Calculated properties

Q: What does DFT-r2SCAN give for Lu substituting for Pd in PdSe2 (Pa-3) (1 in 8)?
A: The mean density of states in a window of roughly ±0.4 eV centred on E$_{F}$ is 0.548 states/eV per atom.

Q: What does r2SCAN+SOC give for a neutral Au vacancy in BaAuIn$_{2}$Ge (I4mm) (25-atom simulation cell)?
A: The mean density of states in a window of roughly ±0.4 eV centred on E$_{F}$ is 0.358 states/eV per atom.